First-principles data

RPBE//r2SCAN+rVV10 run on H-terminated 4H-SiC(0001) (one H per top Si) with 12.2 H per nm² replaced by Br, removal of one surface atom as SiBr4(g), 0.98 nm² supercell (remark: not checked against measurements; a rebuilt layer, which a real surface needn't reach; an upper bound; on the hexagonally stacked one of this polytype's two terraces) finished: removal energy (at the easiest site found, with any ligands taken from the surface) = -4.24 eV
PBEsol ΔSCF on r2SCAN+rVV10 geometries run on bare m-HfO2(-111) surface, F atom (bonded to Si; F-Si 1.58 Å) of intact adsorbed SiF4, areal coverage of 0.76 per square nanometer (remark: not checked against measurements; at best metastable, as a reacted form is lower) finished: core-level F 1s binding-energy shift (relative to F bonded to Si in gaseous SiF4) = -2.98 eV
binary-encounter-Bethe (BEB) theory on G0W0 levels//ωB97X-D3(BJ) run on gaseous BiI2, name: bismuth diiodide (remark: not checked against measurements) finished: electron-impact ionization rate coefficient (Maxwellian electrons, kT = 2 eV) = 1.3e-15 m³/s, electron-impact ionization rate coefficient (Maxwellian electrons, kT = 3 eV) = 8.5e-15 m³/s, electron-impact ionization rate coefficient (Maxwellian electrons, kT = 5 eV) = 4.2e-14 m³/s, electron-impact ionization rate coefficient (Maxwellian electrons, kT = 10 eV) = 1.7e-13 m³/s
optB88-vdW//rev-vdW-DF2 run on HCN adsorbed on Si-terminated NbSi2(10-12) precovered with 3.9 Si per nm², 1.53 nm² cell (remark: the same calculation in rev-vdW-DF2 missed its lab check on clean surfaces; the search may have missed a lower arrangement of the layer) finished: adsorption energy (negative if bound) = -1.60 eV
LC-ωPBE-D3(BJ)/SMD//B3LYP-D4 run on cleavage of the Si–O bond by aqueous OH⁻ in the Si(OH)2F-OSiH3 cluster model of SiO2, explicit solvation by 6 further H2O, 1 mol dm⁻³ etchant, by an associative mechanism (remark: this method missed its lab check; the change with temperature is unreliable) finished: log10 of the Eyring rate per bond in s⁻¹ (80 °C, 1 mol/L of etchant) = 4.1
HSE06 ΔSCF on r2SCAN+rVV10 geometries run on OH-terminated m-ZrO2(-111) (4.5 bridging OH nm⁻²), C atom (bonded to 2 C and 2 Co) of intact adsorbed dicobalt hexacarbonyl tert-butylacetylene, areal coverage of 0.75 per square nanometer (remark: not checked against measurements; at best metastable, as a reacted form is lower; less sure, as electrons probably drifted into a level that the hole pulls down) finished: core-level C 1s binding-energy shift (relative to C bonded to 2 C and 2 Co in gaseous CCTBA) = -0.65 eV
HSE06 ΔSCF on r2SCAN+rVV10 geometries run on am-SiO2 with a surface OH concentration of 4.1 per nm², surface O atom (bonded to Si, and to Si of the adsorbate; 0.4 Å below the adsorbate-free surface's top heavy atom) beside the adsorbed product of the step O-SiMe(OMe)2* + H2O → O-SiMe(OH)(OMe)* + MeOH (earlier: SiMe(OMe)3 binds at O-H and loses OMe as MeOH), areal coverage of 0.69 per square nanometer (remark: its lab check passed, but had no case like this; one small patch, and a learned potential made the glass; the surface is metastable, as it has a lower form; the product may have lower forms) finished: core-level O 1s binding energy (from the vacuum level of the adsorbate-free surface, calibrated to one measured line) = 537.93 eV, core-level O 1s binding-energy shift (relative to the substrate's own line) = -0.24 eV
r2SCAN+rVV10 on r2SCAN geometries run on cubic silicon in Fd-3m, cleavage through a sheet of As on Si sites in the (111) plane, 1 As per primitive in-plane unit cell (planar density 7.8 × 10¹⁴ cm⁻²), electrically neutral cell, fracture plane between layers originally 2.36 Å apart (remark: not checked against measurements; the guests' form in the crystal is probably only metastable) finished: change in the relaxed work of separation per As atom (its segregation energy from the crystal to the new surface, negative if it embrittles) = -2.05 eV, relative change in the relaxed work of separation (from the pure crystal's) = -75.1 %, relaxed work of separation (both faces together) = 0.846 J/m²
r2SCAN+rVV10 with HSE06 band edges run on 2H-molybdenum disulfide in P6_3/mmc, C at the Mo position, best-case growth conditions for incorporation, μ_C = 0 eV and μ_Mo = -2.97 eV with the elemental standard states as zero (remark: an unsure finite-size correction; not checked against measurements) finished: formation energy with Fermi level at valence band top (charge -3) = 8.45 eV
r2SCAN on r2SCAN+rVV10 geometries run on clean Si0.5Ge0.5(100)-p(2×2) with buckled dimers, C atom (bonded to O, and to Si of the surface) of intact adsorbed CO, areal coverage of 0.82 per square nanometer (remark: one random arrangement of the alloy; less sure, as electrons probably drifted into a level that the hole pulls down) finished: Bader charge of C (with the core hole, counting its charge) = 0.03 e, adsorbate's gain of Bader electrons with the core hole (which overstates the charge transfer) = 0.97
PBEsol on r2SCAN geometries run on amorphous InGaZnO4 slab, bare before 3.4 HF per nm² were added, recoil ejection of F from the surface, F bonded to 1 surface In atom and 0.90 Å lower than the highest atom, initial velocity along the outward normal, 1.16 nm² supercell, T = 0 K (remark: not checked against measurements; a learned potential made the glass) finished: frozen-atom removal energy (to take neutral F far away with every atom frozen) = 5.35 eV
HSE06 on r2SCAN geometries run on amorphous Ga-Zn-O with Ga:Zn = 5:1, O atom (bonded to 2 Ga and 1 Zn at 1.81 to 1.98 Å), defect-free, melt-quenched sample 6 (remark: such values missed their lab check; a learned potential made the glass) finished: quadrupole coupling C_Q of ¹⁷O = 4.88 MHz
r2SCAN+rVV10 run on IrAl(110)/FE-ZrO2(001) (Pca2_1)/IrAl(110) junction at zero bias (short circuit), 8 cation planes thick, CsCl-type IrAl strained to fit the film, abrupt single-domain model, polarization counted from cubic fluorite, polarized from bottom to top, with one O moved from the film's outermost layer into the electrode at the bottom interface, one per 80 Å², neutral cell (remark: not checked against measurements; an electrode reconstructed) finished: number of electrons that the defect gives the bottom electrode's own atoms (Bader) = -0.30, number of electrons that the defect gives the top electrode's own atoms (Bader) = -0.04, Bader charge of the moved O = -1.40 e, depth of the moved O past the electrode's first metal plane = 0.65 Å
r2SCAN with a full core hole run on amorphous In-Ga-Zn oxide (In:Ga:Zn = 1:4:1), O atom (of those within 4 Å) whose 1s level changes most at an O vacancy (charge +2) (remark: such values missed their lab check; a learned potential made the glass; most sites include a lasting rearrangement of the glass) finished: centroid of the O K-edge absorption (over 528 to 548 eV, with 1 eV broadening, calibrated to ZnO's measured peak, highest of 34 sites) = 539.22 eV, scatter (1σ) of the centroid of the O K-edge absorption (over 34 sites) = 0.30 eV, centroid of the O K-edge absorption (over 528 to 548 eV, with 1 eV broadening, calibrated to ZnO's measured peak, mean over the 4 sites where it's bonded to 2 Ga and 1 Zn) = 538.74 eV, centroid of the O K-edge absorption (over 528 to 548 eV, with 1 eV broadening, calibrated to ZnO's measured peak, mean over the 11 sites where it's bonded to 3 Ga) = 538.78 eV, centroid of the O K-edge absorption (over 528 to 548 eV, with 1 eV broadening, calibrated to ZnO's measured peak, mean over the 3 sites where it's bonded to 1 Ga and 2 Zn) = 538.68 eV, centroid of the O K-edge absorption (over 528 to 548 eV, with 1 eV broadening, calibrated to ZnO's measured peak, mean over the 3 sites where it's bonded to 2 In and 2 Ga) = 538.51 eV
DFT-HSE06 run on a Si dangling bond (backed by three Si) with added SH near the interface of Al2O3 on Si(001), 0.9 Å into the Si from interface 1, the upper (001) face of Si against Al2O3 (remark: one site in one model; the site was built around H, so may be tight; a lower structure may be missing; the passivant also bonds to other atoms; not checked against measurements) finished: passivation reaction energy (negative if exothermic) exchanging atoms with orthorhombic S8 and H2 molecules (Fermi level at mid-gap of Si) = -0.35 eV, passivation reaction energy (negative if exothermic) from H2S, releasing 1/2 H2 (Fermi level at mid-gap of Si) = 0.08 eV
DFT-r2SCAN run on amorphous Ga-Zn-O with Ga:Zn = 2:1, Zn atom (bonded to 4 O at 1.91 to 2.05 Å), defect-free, melt-quenched sample 8 (remark: such values missed their lab check; a learned potential made the glass; the sign means little, as η is near 1) finished: quadrupole coupling C_Q of ⁶⁷Zn = -20.0 MHz, field-gradient asymmetry η = 0.91
RPBE ΔSCF on r2SCAN+rVV10 geometries run on clean (100) surface of copper, C atom (bonded to H and 2 C, and to Cu of the surface) of intact adsorbed acetylacetone (enol), areal coverage of 0.99 per square nanometer (remark: its lab check passed, but had no case like this) finished: core-level C 1s binding energy (from the Fermi level, calibrated to one measured line) = 284.14 eV
HSE06 ΔSCF on r2SCAN geometries run on amorphous In-Zn-O with In:Zn = 2:1, Zn atom (neighbours O at 2.11, 2.12, 2.15 and 2.25 Å; H at 1.64 Å; nearest metal Zn at 3.14 Å; 1.64 Å from the defect) at interstitial H (charge -1; as H on metal; nearest metals Zn at 1.6 Å, Zn at 2.4 Å, In at 2.7 Å, In at 3.3 Å and In at 3.4 Å) (remark: not checked against measurements; a learned potential made the glass; usually not the lowest form at this charge; without the cell's charged background, about 0.2 eV higher per unit of positive charge) finished: core-level Zn 2p binding-energy shift (relative to its element's mean in the defect-free film) = -0.03 eV
RPBE//rev-vdW-DF2 run on c-[CCHCHCHCHCH]* → CHCHCHCHCHC* on Co(0001) (remark: not checked against measurements) finished: reaction energy (each species adsorbed separately) = 0.10 eV
HSE06-D3(BJ)//r2SCAN+rVV10 run on 5-fold site on the ScF3(100) surface, reaction Sc(C2H5)3* → Sc vacancy + Sc(C2H5)3(g) at a top Sc atom (originally bonded to 5 F), 1.62 nm² supercell (remark: not checked against measurements; includes a rearrangement of the surface; the vacancy's form may be peculiar to r2SCAN+rVV10) finished: desorption energy of the etch product = 4.93 eV
optB86b-vdW on r2SCAN geometries run on trigonal Ni2Al3 in P-3m1, dissolved Rh, chemical-potential range limited by precipitation of the pure elements or by vacancies forming spontaneously, without other compounds as competing phases (remark: the same calculation in r2SCAN missed its lab check) finished: equilibrium activation energy of diffusion by Ni vacancies, from its most stable site (Ni-rich) = 4.52 eV, equilibrium activation energy of diffusion by Ni vacancies, from its most stable site (Al-rich) = 2.98 eV
r2SCAN+rVV10 run on clean (111) surface of aluminum, band of the antisymmetric Ru-Al stretch of Al bonded to eight Al and Ru (mixed with the motion of the slab's own bonds; one mode per cell) at the reacting site after the step RuCp2 → Ru(C5H5)* + C5H5*, 1.1 nm² surface cell (remark: such values missed their lab check in r2SCAN+rVV10; the product may have lower forms; less sure, as it couples to atoms that were held) finished: harmonic wavenumber = 399 cm-1, harmonic wavenumber with D in place of H = 399 cm-1
RPBE on r2SCAN geometries run on Ge on Zr's site in amorphous Ni50Zr50, mean over sites (remark: not checked against measurements; a learned potential made the glass; some hops differ from the host atom's; only 1 site gave a value; sites were chosen for an easy hop of the host's atom) finished: binding energy to a neighbouring Zr vacancy (positive if they attract) = 0.07 eV
PBEsol on r2SCAN geometries run on an extra Tl atom in amorphous Al2O3, mean over cells' lowest sites (remark: not checked against measurements; a learned potential made the glass) finished: transition level above valence band (+3/+1) = 0.02 eV
RPBE ΔSCF on r2SCAN+rVV10 geometries run on (111)-oriented CoSi2 with a bare surface ending in the atomic planes Si, Co, Si, F atom (bonded to Mo; 3.0 Å above the adsorbate-free surface's top heavy atom) of intact adsorbed MoF6, areal coverage of 0.91 per square nanometer (remark: not checked against measurements; partly dissociated, with a bond stretched by over 18%; at best metastable, as a reacted form is lower) finished: core-level F 1s binding-energy shift (relative to F bonded to Mo in gaseous MoF6, after adding the adsorbate-free surface's work function) = -4.09 eV
HSE06 at r2SCAN's lattice run on zincblende gallium phosphide in F-43m, Mg at the Ga position complexed with H in an interstitial position, charge 0, Cs symmetry, local vibrational mode: the highest of 6, mainly a stretch of P-H (remark: the cell may be too small; rough, as the stretch pulls hard on its neighbours) finished: harmonic wavenumber (64-site cell, one k-point) = 2487 cm-1
RPBE on r2SCAN geometries run on trigonal ditantalum nitride in P-31m, Ge at the N position, lowest-energy inequivalent site, rich limits bounded by the elemental phases or spontaneous vacancy formation, competing compounds not considered (remark: not checked against measurements) finished: solution energy (Ta-rich, Ge from bulk Ge) = 3.12 eV, solution energy (N-rich, Ge from bulk Ge) = 5.47 eV
DFT-r2SCAN run on Mg diffusion along the Σ9 (114)[1-10] symmetric tilt grain boundary in bcc Mo (remark: this method missed its lab check) finished: activation energy including any defect formation (along [22-1]) = 3.71 eV
DFT-HSE06 run on θ-alumina in C2/m, Ga at the Al position complexed with N at the O position, lowest-energy configuration for each charge state (remark: not checked against measurements) finished: relaxation volume (charge +1, Fermi level at the valence band top) = 6.2 Å³, relaxation volume (charge +1, Fermi level at the conduction band bottom) = 13.5 Å³, slope of the formation energy with tensile biaxial strain in the (001) plane (charge +1, Fermi level at the valence band top) = -263 meV/%, slope of the formation energy with tensile strain under uniaxial stress along [100] (charge +1, Fermi level at the valence band top) = -145 meV/%
rev-vdW-DF2//r2SCAN+rVV10 run on hydroxylated cubic bixbyite In2O3(111) with 3.4 bridging OH groups per nm², reaction O-H* + SiH3(NiPr2) → O-SiH3* + HNiPr2 (first ligand exchange), 1.78 nm² supercell (remark: r2SCAN+rVV10 missed its lab check on barriers; a barrierless path may exist; a lower path may exist; the saddle may be that of another motion) finished: activation barrier (from the adsorbed state) = 0.45 eV, transition-state energy (relative to the separated reactants) = -0.30 eV, reverse barrier (from the adsorbed products) = 0.79 eV
DFT-r2SCAN run on cubic germanium(111) surface in Fd-3m, 29.5 Å thick slab, relaxed (1×1) surface, cleaved between atomic layers 2.46 Å apart finished: work function = 4.53 eV [expt.: Ge (diamond, Fd-3m): work function = 5 eV]
HSE06 on r2SCAN geometries run on MgZnO2 (Pmc21) with 12.5% of the Mg sites occupied by Ga (2.6×10²¹ cm⁻³), ordered alloy, periodic dopants in charge state q = 0, undoped lattice parameters from r2SCAN, w/o SOC (remark: this method missed its lab check) finished: optical effective mass along a (undoped host with as many electrons in rigid bands) = 0.567 m_e, optical effective mass along b (undoped host with as many electrons in rigid bands) = 0.584 m_e, optical effective mass along c (undoped host with as many electrons in rigid bands) = 0.574 m_e